{"compound": "pyridine adsorbed on α-quartz SiO2(0001) with 9.7 geminal silanols per nm²", "system": "coverage 0.70 per nm², intact", "method": "RPA@PBEsol//r2SCAN+rVV10", "remark": "the same calculation in CCSD(T)-corrected RPA+rSE missed its lab check", "E_ads (negative for stable adsorption) [eV]": -0.49}